amorphous InGaZnO4 (cooled at 270 K/ps), 10 O atoms (those within 4 Å of the defect) at an O vacancy holding one H (charge -1; as H on metal; the missing O was bonded to 2 In and 2 Zn; nearest metals Zn at 1.7 Å, Zn at 1.9 Å, In at 2.7 Å, In at 2.7 Å and Ga at 3.2 Å)
functional: r2SCAN meta-GGA
remark: not checked against measurements; a learned potential made the glass; metals trap two of the electrons, and in HSE06 such forms are almost never as stable as charge +1; includes a lasting rearrangement of the glass; without the cell's charged background, about 0.2 eV higher per unit of positive charge
average defect-induced change in the initial-state O 1s binding energy of the same atoms: 0.21 eV